Formula	Space group	Case	Functional	Result
Sr2TcO4 (strontium technetium oxide)	I4/mmm	(001)-oriented surface, 19.2-Å-thick slab	SevenNet-l3i5 (machine-learned potential)	surface energy 0.62 J/m²
CuBC4N4	P-43m	Br_N defect, on 1 of 16 sublattice sites	r2SCAN	substitution energy E_sub 3.38 eV